First-principles data

r2SCAN+SOC gives In4PbS3 (I4/mmm, tetragonal) a density of states N(E) averaged over approximately EF ± 0.2 eV of 0.259 states/eV per atom.
MACE-MPA-0 (machine-learned potential) gives MgZn5S2Se4 (Cm, monoclinic) (-1% uniaxial strain parallel to [001]) a strain energy of 0.660 meV atom⁻¹ and a uniaxial stress (+ tensile, − compressive) of -0.915 GPa.
r2SCAN+rVV10 predicts that TiTaNbC3 (P-3m1, trigonal) has an enthalpy of formation of -0.87 eV per atom.
r²SCAN gives CuAl (P4/mmm, tetragonal) (remark: without LO-TO splitting) a highest Γ-point phonon frequency of 260 1/cm.